DFT results

We ran HSE06 on a pair made of an oxygen interstitial and a fluorine interstitial in Si (charge state 0, total spin 1/2, point group approx. Cs) (remark: this charge is never the stable one) and found that its sum of F atomic spin populations is 0.03 electrons, its sum of O atomic spin populations is 0.01 electrons and its sum of Si atomic spin populations is 0.96 electrons.